formula, space group, case, method, lattice constant a [Å], lattice constant c [Å], density [g/cm³], mean distance to the nearest neighbour [Å], mean distance from the Ti site to its 6 nearest neighbours [Å]
Hf2Ti2C3O, "R-3m, rhombohedral", under 15 GPa pressure, DFT-r2SCAN, 3.120, 30.37, 9.822, 2.157, 2.149